Computed values

Task: estimate the r2SCAN with semicore states result for an In atom (bonded to 6 O at 2.09 to 2.31 Å) in amorphous In-Ga oxide (In:Ga = 2:1) (defect-free, quenched sample 5) (remark: such values missed their lab check, which had only other elements; a learned potential made the glass).
Answer: ¹¹⁵In NQCC (C_Q) 172 MHz

Task: estimate the HSE06 on r2SCAN geometries result for an In atom (bonded to 5 O; 3.54 Å from the defect) at an O vacancy (charge +2; the missing O was bonded to 2 In and 1 Zn; nearest metals Zn at 1.9 Å, In at 2.2 Å, In at 2.3 Å, In at 3.2 Å and In at 3.5 Å) in amorphous oxide with a metal composition of In:Ga:Zn = 10:1:1 (remark: such values missed their lab check, which had only other elements; a learned potential made the glass).
Answer: ¹¹⁵In NQCC (C_Q) -185 MHz

Q: What does LAK on r2SCAN geometries give for an In atom (bonded to 5 O; 3.43 Å from the defect) at interstitial H (charge -1; as a hydroxyl; nearest metals Ga at 2.5 Å, In at 2.7 Å, In at 2.8 Å, In at 3.0 Å and Ga at 3.0 Å) in amorphous oxide with a metal composition of In:Ga:Zn = 2:3:1 (remark: such values missed their lab check, which had only other elements; a learned potential made the glass; it may ionize in a larger cell; metals trap two of the electrons, and in HSE06 such forms are almost never as stable as charge +1)?
A: The ¹¹⁵In NQCC (C_Q) is -208 MHz.

Q: What does DFT (r2SCAN) give for an In atom (bonded to 6 O; 3.08 Å from the defect) at interstitial H (charge -1; as H on metal; nearest metals In at 1.9 Å, In at 2.2 Å, In at 2.7 Å, In at 2.8 Å and Ga at 2.9 Å) in amorphous In-Ga-Zn oxide (In:Ga:Zn = 3:2:1) (remark: such values missed their lab check, which had only other elements; a learned potential made the glass; usually not the lowest form at this charge)?
A: The ¹¹⁵In NQCC (C_Q) is 169 MHz and the EFG tensor asymmetry is 0.41.

Task: estimate the DFT (r2SCAN) result for an In atom (neighbours O at 2.09, 2.16, 2.19, 2.23 and 2.32 Å; H at 1.87 Å; nearest metal In at 3.00 Å; 1.87 Å from the defect) at interstitial H (charge -1; as H on metal; nearest metals In at 1.9 Å, In at 1.9 Å, In at 2.5 Å, In at 3.1 Å and In at 3.4 Å) in amorphous indium zinc oxide with an atomic In:Zn ratio of 2:1 (remark: such values missed their lab check, which had only other elements; a learned potential made the glass; the structure isn't a minimum in HSE06; usually not the lowest form at this charge; includes a lasting rearrangement of the glass).
Answer: ¹¹⁵In NQCC (C_Q) -166 MHz and EFG tensor asymmetry 0.75

Task: estimate the LAK on r2SCAN geometries result for an In atom (bonded to 5 O; to 6 O without the defect; 2.31 Å from the defect) at an O vacancy (charge 0; the missing O was bonded to 3 In and 2 Zn; nearest metals In at 1.5 Å, In at 2.3 Å, In at 2.4 Å, Zn at 2.4 Å and Zn at 2.5 Å) in amorphous oxide with a metal composition of In:Ga:Zn = 4:1:1 (remark: such values missed their lab check, which had only other elements; a learned potential made the glass; the sign means little, as η is near 1).
Answer: ¹¹⁵In NQCC (C_Q) -156 MHz

Task: estimate the LAK on r2SCAN geometries result for an In atom (bonded to 6 O; 3.50 Å from the defect) at an O vacancy (charge 0; the missing O was bonded to 4 In; nearest metals In at 1.8 Å, In at 2.0 Å, In at 2.4 Å, In at 2.6 Å and In at 3.3 Å) in amorphous indium gallium oxide with an atomic In:Ga ratio of 3:1 (remark: such values missed their lab check, which had only other elements; a learned potential made the glass; it may ionize in a larger cell).
Answer: ¹¹⁵In NQCC (C_Q) -146 MHz

Q: What does DFT (r2SCAN) give for an In atom (bonded to 5 O; 3.35 Å from the defect) at interstitial H (charge -1; as H on metal; nearest metals In at 1.9 Å, In at 2.0 Å, Zn at 2.7 Å, Ga at 2.9 Å and In at 3.4 Å) in amorphous oxide with a metal composition of In:Ga:Zn = 3:1:1 (remark: such values missed their lab check, which had only other elements; a learned potential made the glass; usually not the lowest form at this charge)?
A: The ¹¹⁵In NQCC (C_Q) is 155 MHz and the EFG tensor asymmetry is 0.46.

Task: estimate the r2SCAN with semicore states result for an In atom (bonded to 6 O at 2.08 to 2.39 Å) in amorphous indium gallium oxide with an atomic In:Ga ratio of 1:2 (defect-free, quenched sample 3) (remark: such values missed their lab check, which had only other elements; a learned potential made the glass).
Answer: ¹¹⁵In NQCC (C_Q) -138 MHz

Task: estimate the LAK on r2SCAN geometries result for an In atom (bonded to 5 O; 3.58 Å from the defect) at interstitial H (charge -1; as a hydroxyl; nearest metals Zn at 2.6 Å, Zn at 2.7 Å, In at 2.7 Å, Ga at 3.0 Å and Zn at 3.2 Å) in amorphous oxide with a metal composition of In:Ga:Zn = 2:1:2 (remark: such values missed their lab check, which had only other elements; a learned potential made the glass; it may ionize in a larger cell; metals trap two of the electrons, and in HSE06 such forms are almost never as stable as charge +1; includes a lasting rearrangement of the glass).
Answer: ¹¹⁵In NQCC (C_Q) -120 MHz

Q: What does DFT (r2SCAN) give for an In atom (with a share of the trapped electrons; neighbours O at 2.10, 2.20, 2.27 and 2.29 Å; nearest metal In at 2.83 Å; 3.26 Å from the defect) at interstitial H (charge -1; as a hydroxyl; nearest metals In at 2.6 Å, In at 2.7 Å, In at 2.9 Å, In at 3.2 Å and In at 3.2 Å) in am-In2O3 (remark: such values missed their lab check, which had only other elements; a learned potential made the glass; metals trap two of the electrons, and in HSE06 such forms are almost never as stable as charge +1; includes a lasting rearrangement of the glass)?
A: The ¹¹⁵In NQCC (C_Q) is -225 MHz and the EFG tensor asymmetry is 0.30.

Task: estimate the DFT (r2SCAN) result for an In atom (bonded to 5 O and 1 H; to 6 O without the defect; 1.99 Å from the defect) at an O vacancy holding two H (charge +2; as one H on metal and a hydroxyl; the missing O was bonded to 2 In, 1 Ga and 1 Zn; nearest metals Zn at 2.0 Å, In at 2.2 Å, In at 2.3 Å, Ga at 2.5 Å and In at 3.4 Å) in amorphous oxide with a metal composition of In:Ga:Zn = 1:2:1 (remark: such values missed their lab check, which had only other elements; a learned potential made the glass).
Answer: ¹¹⁵In NQCC (C_Q) 165 MHz and EFG tensor asymmetry 0.39

Task: estimate the r2SCAN with semicore states result for an In atom (bonded to 5 O at 2.04 to 2.18 Å) in amorphous indium zinc oxide with an atomic In:Zn ratio of 5:1 (defect-free, quenched sample 3) (remark: such values missed their lab check, which had only other elements; a learned potential made the glass).
Answer: ¹¹⁵In NQCC (C_Q) 125 MHz

Task: estimate the LAK on r2SCAN geometries result for an In atom (bonded to 5 O; 2.28 Å from the defect) at an O vacancy (charge +2; the missing O was bonded to 3 In and 1 Zn; nearest metals In at 2.3 Å, In at 2.3 Å, In at 2.4 Å, Zn at 2.8 Å and Zn at 3.3 Å) in amorphous oxide with a metal composition of In:Ga:Zn = 2:1:3 (remark: such values missed their lab check, which had only other elements; a learned potential made the glass).
Answer: ¹¹⁵In NQCC (C_Q) 289 MHz

Q: What does r2SCAN with semicore states give for an In atom (bonded to 5 O at 2.07 to 2.32 Å) in amorphous indium gallium oxide with an atomic In:Ga ratio of 1:1 (defect-free, quenched sample 6) (remark: such values missed their lab check, which had only other elements; a learned potential made the glass)?
A: The ¹¹⁵In NQCC (C_Q) is 296 MHz.

Q: What does DFT (r2SCAN) give for an In atom (bonded to 6 O; 3.64 Å from the defect) at an O vacancy with one H 4.3 Å away (charge -1; as H on metal; the missing O was bonded to 2 In and 2 Zn; the metals nearest to the vacant site are In at 1.7 Å, Zn at 1.9 Å, Zn at 2.0 Å, Zn at 2.6 Å and Zn at 3.3 Å) in amorphous oxide with a metal composition of In:Ga:Zn = 1:1:2 (remark: such values missed their lab check, which had only other elements; a learned potential made the glass; it may ionize in a larger cell; metals trap two of the electrons, and in HSE06 such forms are almost never as stable as charge +1; includes a lasting rearrangement of the glass)?
A: The ¹¹⁵In NQCC (C_Q) is 139 MHz and the EFG tensor asymmetry is 0.63.

Task: estimate the LAK on r2SCAN geometries result for an In atom (bonded to 5 O; 2.97 Å from the defect) at an O vacancy with one H 3.7 Å away (charge -1; as H on metal; the missing O was bonded to 1 In, 1 Ga and 2 Zn; the metals nearest to the vacant site are Ga at 1.2 Å, Ga at 1.7 Å, Ga at 2.8 Å, Zn at 3.0 Å and In at 3.3 Å) in amorphous InGaZnO4 (cooled at 3 K/ps) (remark: such values missed their lab check, which had only other elements; a learned potential made the glass; it may ionize in a larger cell; metals trap two of the electrons, and in HSE06 such forms are almost never as stable as charge +1).
Answer: ¹¹⁵In NQCC (C_Q) -132 MHz

Task: estimate the r2SCAN with semicore states result for an In atom (bonded to 5 O at 2.07 to 2.33 Å) in amorphous oxide with a metal composition of In:Ga:Zn = 5:1:6 (defect-free, quenched sample 5) (remark: such values missed their lab check, which had only other elements; a learned potential made the glass).
Answer: ¹¹⁵In NQCC (C_Q) -183 MHz

Q: What does LAK on r2SCAN geometries give for an In atom (bonded to 5 O; 2.46 Å from the defect) at interstitial H (charge +1; as a hydroxyl; nearest metals Zn at 2.2 Å, In at 2.5 Å, In at 2.7 Å, Zn at 2.8 Å and Zn at 2.9 Å) in amorphous In-Zn oxide (In:Zn = 1:2) (remark: such values missed their lab check, which had only other elements; a learned potential made the glass)?
A: The ¹¹⁵In NQCC (C_Q) is -94 MHz.

Q: What does HSE06 on r2SCAN geometries give for an In atom (bonded to 4 O; 3.51 Å from the defect) at two interstitial H from a split H2 (charge 0; as one H on metal and a hydroxyl; the metals nearest to either H are Zn at 1.6 Å, Zn at 2.3 Å, Zn at 2.4 Å, Zn at 2.4 Å and Zn at 2.6 Å) in amorphous indium zinc oxide with an atomic In:Zn ratio of 1:3 (remark: such values missed their lab check, which had only other elements; a learned potential made the glass; the sign means little, as η is near 1)?
A: The ¹¹⁵In NQCC (C_Q) is 201 MHz.

Q: What does HSE06 on r2SCAN geometries give for an In atom (bonded to 6 O; 3.83 Å from the defect) at an O vacancy (charge +2; the missing O was bonded to 1 Ga and 2 Zn; nearest metals Zn at 2.3 Å, Zn at 2.4 Å, Ga at 2.5 Å, Zn at 2.9 Å and Ga at 3.0 Å) in amorphous oxide with a metal composition of In:Ga:Zn = 1:3:6 (remark: such values missed their lab check, which had only other elements; a learned potential made the glass)?
A: The ¹¹⁵In NQCC (C_Q) is -248 MHz.

Task: estimate the DFT (r2SCAN) result for an In atom (bonded to 5 O; 2.18 Å from the defect) at an O vacancy holding one H (charge -1; as H on metal; the missing O was bonded to 4 In; nearest metals In at 1.7 Å, In at 1.8 Å, In at 2.2 Å, In at 2.4 Å and Zn at 3.2 Å) in amorphous oxide with a metal composition of In:Ga:Zn = 5:1:3 (remark: such values missed their lab check, which had only other elements; a learned potential made the glass; it may ionize in a larger cell; metals trap two of the electrons, and in HSE06 such forms are almost never as stable as charge +1).
Answer: ¹¹⁵In NQCC (C_Q) 193 MHz and EFG tensor asymmetry 0.07